First-principles data

Crystal & Space group & Case & Method & Result \\
\hline
ferroelectric LiTaO$_{3}$ & - & $\mathrm{Mn_{Ta}}$ defect & r2SCAN meta-GGA & local magnetic moment on the Mn atom in charge state -3, within its PAW sphere 4.41 μB \\
Aurivillius-phase SrBi$_{2}$Ta$_{2}$O$_{9}$ & Cmc2$_{1}$, orthorhombic & $\mathrm{Mn_{Sr}}$ defect & r2SCAN meta-GGA & local magnetic moment on the Mn atom in charge state +3, within its PAW sphere 2.48 μB; local magnetic moment on the Mn atom in charge state +2, within its PAW sphere 2.89 μB; local magnetic moment on the Mn atom in charge state +1, within its PAW sphere 3.70 μB; local magnetic moment on the Mn atom in charge state 0, within its PAW sphere 4.55 μB \\